Compound, Symmetry, Functional, Result
Hf₄S₅, "Pm, monoclinic", r²SCAN+rVV10, density 8.77 g/cc; energy above the lowest-energy combination of other phases 21 meV atom⁻¹; cohesion energy 6.43 eV/atom; DOS at EF 0.12 per eV per atom
BiGa₃O₆, "Pbca, orthorhombic", r²SCAN+rVV10, density 7.19 g/cc; energy above the lowest-energy combination of other phases 54 meV atom⁻¹; cohesion energy 4.78 eV/atom